With r²SCAN, we obtain for a Co atom occupying a Ga lattice site (Co_{Ga}) in Ga2S2Te in I4_1md (1 in 16) a substitution energy E_sub of 1.9 eV.

With HSE, we obtain for a Br atom occupying a S lattice site (Br_{S}) (site 1 of 3) in BaCaGeS4 in P2_1/m (1 in 16) a substitution energy E_sub of 0.7 eV.

Calculations on a Mn atom occupying a Sn lattice site (Mn_{Sn}) in Pd5SnSe in P4/mmm (1 in 4) with BEEF-vdW (remark: doubtful: it includes the strain energy of another functional's geometry) yield a substitution energy E_sub of 0.5 eV.

With MACE-MPA-0 (machine-learned potential), we obtain for an Au atom occupying an Ir lattice site (Au_{Ir}) (next to 4 In and 8 Ir) in Ir6InAl in P4/mmm (1 in 24) a substitution energy E_sub of -0.1 eV.